Q: What does DFT (r2SCAN) give for a neutral Rh vacancy (site 2 of 4) in Ca2ScRh7P3 (I-4m2) (26-atom cell, from the pure elements)?
A: The E$_{form}$ is 1.1 eV.

Task: estimate the rVV10 result for neutral V$_\text{Ta}$ in Hf$_2$TaSe$_4$Te$_2$ (P3m1) (36-atom supercell, referenced to the pure elements).
Answer: E$_{form}$ 1.3 eV

Q: What does rev-vdW-DF2 give for a neutral S interstitial in NbWMoS6 (P3m1) (36-atom cell, from the pure elements) (remark: doubtful: it includes the strain energy of another functional's geometry)?
A: The E$_{form}$ is 2.5 eV.

Q: What does r2SCAN+D3(BJ) give for neutral Vac$_\text{V}$ in TiVInC (P-3m1) (32-atom supercell, referenced to the pure elements)?
A: The E$_{form}$ is 3.1 eV.

Task: estimate the hybrid DFT (HSE06) result for a neutral Co vacancy (7-fold site) in Nb4Co5Sb5 (I-4) (28-atom cell, from the pure elements) (remark: doubtful: it includes the strain energy of another functional's geometry).
Answer: E$_{form}$ 2.1 eV

Q: What does HSE06+D3(BJ) give for neutral Se$_\text{Te}$ (site 1 of 2) in ordered In$_{0.75}$Ga$_{0.25}$Te$_{0.5}$Se$_{0.5}$ (R3m) (32-atom supercell, referenced to the pure elements) (remark: doubtful: it includes the strain energy of another functional's geometry)?
A: The E$_{form}$ is -0.5 eV.

Task: estimate the DFT (LDA) result for a neutral N vacancy (site 2 of 6) in GaAl5N6 (Amm2) (48-atom cell, from the pure elements) (remark: doubtful: it includes the strain energy of another functional's geometry).
Answer: E$_{form}$ 6.1 eV

Task: estimate the r2SCAN+D3(BJ) result for neutral V$_\text{Se}$ (site 4 of 6) in BiSb$_5$Se$_6$Te$_3$ (P1) (30-atom supercell, referenced to the pure elements).
Answer: E$_{form}$ 1.6 eV